PW6B95-D3(BJ)//ωB97X-D3(BJ) predicts that the gas-phase reaction SiCl(CH3)3 + cyclo[CH2SiH2CH2SiH2] → Si(CH3)3(CH2SiH2CH2SiH2Cl) (second reactant: a molecular model of a carbosilane ring of two Si; surface modeled: a low-k organosilicate) (remark: not checked against measurements) has a molar reaction enthalpy Δ_rH at T = 298 K of -72.0 kJ/mol.

CCSD(T)//PBE0-D3(BJ) predicts that the gas-phase reaction SiBr3N(CH3)2 → CH3NCH2 + SiHBr3 (remark: not checked against measurements) has an enthalpy change for the reaction at 298 K of 164.6 kJ/mol.

PW6B95-D3(BJ)//ωB97X-D3(BJ) gives the gas-phase insertion SiH2I2 + SiCl2 → SiHCl2SiHI2 a molar reaction enthalpy Δ_rH at T = 298 K of -143.5 kJ/mol.

PBE0-D3(BJ) predicts that the gas-phase reaction La(NEtMe)3 + H2O → La(NEtMe)2(OH) + HNEtMe (remark: not checked against measurements) has a ΔH(298 K) of reaction of -69.9 kJ/mol and a ΔrS(298 K, 1 bar) of 47 J/(mol K).

PBE0-D3(BJ) predicts that the gas-phase reaction BMe2(OMe) → BHMe2 + HCHO (remark: not checked against measurements) has a ΔH(298 K) of reaction of 239.4 kJ/mol and a ΔrS(298 K, 1 bar) of 161 J/(mol K).

ωB97M-V//ωB97X-D3(BJ) predicts that the gas-phase abstraction Ir(EtCp)(cod) + H → Ir(cyclo[C(CHCH3)CHCHCHCH])(cod) + H2 (cod: 1,5-cyclooctadiene) (remark: this method missed its lab check on transition metals' reaction enthalpies) has a molar reaction enthalpy Δ_rH at T = 298 K of -54.5 kJ/mol, a Gibbs free energy change for the reaction at 100 °C and 1 bar of -64.9 kJ/mol, a Gibbs free energy change for the reaction at 200 °C and 1 bar of -67.8 kJ/mol, a Gibbs free energy change for the reaction at 300 °C and 1 bar of -70.8 kJ/mol and a Gibbs free energy change for the reaction at 400 °C and 1 bar of -73.8 kJ/mol.

PW6B95-D3(BJ)//ωB97X-D3(BJ) gives the gas-phase reaction MoO2Br2 + Si(NH2)4 → MoO2(NHSi(NH2)3)Br + HBr (second reactant: a molecular model of an amino group; surface modeled: silicon nitride) (remark: not checked against measurements; the pair has a much lower bound form, so the molecule may stay on the site instead; the new group bends back onto the metal, which a surface may not allow) a molar reaction enthalpy Δ_rH at T = 298 K of 7.4 kJ/mol.

PW6B95-D3(BJ)//ωB97X-D3(BJ) gives the gas-phase reaction HfCpCl3 + Si(OCH3)(OSiH3)3 → Hf(OSi(OSiH3)3)Cl3 + cyclo[CH(CH3)CHCHCHCH] (second reactant: a molecular model of a methoxy group; surface modeled: silica) (remark: not checked against measurements) a molar reaction enthalpy Δ_rH at T = 298 K of -41.4 kJ/mol.

r²SCAN-D4//ωB97X-D3(BJ) gives the gas-phase protolysis WCl5 + (CH3)3CNH2 → W((CH3)3CNH)Cl4 + HCl (remark: the same calculation in ωB97M-V missed its lab check on transition metals' reaction enthalpies; strong spin-orbit coupling is left out) a molar reaction enthalpy Δ_rH at T = 298 K of -26.1 kJ/mol.

CCSD(T)//ωB97X-D3(BJ) predicts that the silylation channel of the gas-phase MoOCl4 + Si2Cl6 reaction leading to MoO(SiCl3)Cl3 + SiCl4 (remark: not checked against measurements) has a molar reaction enthalpy Δ_rH at T = 298 K of -56.3 kJ/mol.

rev-vdW-DF2//PBE0-D3(BJ) gives the gas-phase reaction Al(CH3CH(CH2)CH3)2(hfac) → AlH(CH3CH(CH2)CH3)(hfac) + CH3C(CH2)CH3 (hfac: hexafluoroacetylacetonate) (remark: not checked against measurements) an enthalpy change for the reaction at 298 K of 95.2 kJ/mol.

r²SCAN-D4//PBE0-D3(BJ) predicts that the gas-phase reaction Ni(dmamp)2 + H2 → NiH(dmamp) + Hdmamp (dmamp: 1-dimethylamino-2-methyl-2-propoxo) (remark: not checked against measurements; a ground state's spin is unsure; the program warned about an electronic state) has a ΔH(298 K) of reaction of 171.1 kJ/mol.